Calculated properties

Task: estimate the HSE06 hybrid DFT result for a (100)-oriented Heusler Ru2CrGe surface (outermost layer CrGe, subsurface 2 Ru, from the bulk band edges).
Answer: ionization energy 3.05 eV

Q: What does HSE06 hybrid DFT give for a (100)-oriented BiIn2Te4 surface [P4/nnc] (outermost layer Te, subsurface Te and BiIn2, from the bulk band edges)?
A: The ionization energy is 5.88 eV.

Q: What does r2SCAN meta-GGA give for the (010) surface of ZnTaO3 [P-1] (ending in Ta over half a plane of O and Zn, from the bulk band edges)?
A: The ionization energy is 6.70 eV.

Q: What does HSE06 hybrid DFT give for the (11-20) surface of BaTiO3 [P63/mmc] (ending in half a plane of O over O, from the bulk band edges)?
A: The ionization energy is 6.78 eV.

Q: What does r2SCAN+U give for the (11-20) surface of paraelectric hexagonal YMnO3 [P63/mmc] (ending in YMnO3 over YMnO3, from the bulk band edges)?
A: The ionization energy is 4.70 eV.

Q: What does r2SCAN meta-GGA give for the (100) surface of TiSiO4 [F-43m] (ending in half a plane of O over Ti, from the bulk band edges)?
A: The ionization energy is 7.74 eV.

Task: estimate the r2SCAN+rVV10 result for the (001) surface of CuCrP2Se6 [C2] (ending in 3 Se over P, from the bulk band edges).
Answer: ionization energy 5.11 eV

Task: estimate the r2SCAN meta-GGA result for a (20-1)-oriented Cu2In2Se3S surface [C2] (outermost layer Se, subsurface In, from the bulk band edges).
Answer: ionization energy 5.09 eV

Q: What does HSE06 hybrid DFT give for the (103) surface of Sr3Se2S [Immm] (ending in Sr3Se2S over Sr3Se2S, from the bulk band edges)?
A: The ionization energy is 5.06 eV.

Task: estimate the r2SCAN meta-GGA result for a (10-10)-oriented Nd3CuSnS7 surface [P6_3] (outermost layer S, subsurface S and Nd, from the bulk band edges) (remark: 4f levels left out).
Answer: ionization energy 5.67 eV

Task: estimate the HSE06 hybrid DFT result for the (001) surface of SbAsTe3 [C2/m] (ending in As over Te, from the bulk band edges).
Answer: ionization energy 4.74 eV

Task: estimate the HSE06 hybrid DFT result for a (001)-oriented Ga7BN8 surface [Cm] (outermost layer N, subsurface Ga2N, from the bulk band edges).
Answer: ionization energy 6.17 eV

Q: What does r2SCAN meta-GGA give for a (10-1)-oriented CuNb3O8 surface [P2_1/c] (outermost layer 4 O, subsurface Nb, from the bulk band edges)?
A: The ionization energy is 5.52 eV.

Q: What does r2SCAN+U+rVV10 give for the (10-11) surface of Cs3W2Cl9 [P63/mmc] (ending in Cl over Cs, from the bulk band edges)?
A: The ionization energy is 5.70 eV.

Q: What does HSE06 hybrid DFT give for a (101)-oriented BaMnAsF surface [P4/nmm] (outermost layer As, subsurface MnF, from the bulk band edges)?
A: The ionization energy is 4.69 eV.

Task: estimate the r2SCAN+rVV10 result for a (110)-oriented AgInTeS surface [Cc] (outermost layer Te, subsurface In, from the bulk band edges).
Answer: ionization energy 5.38 eV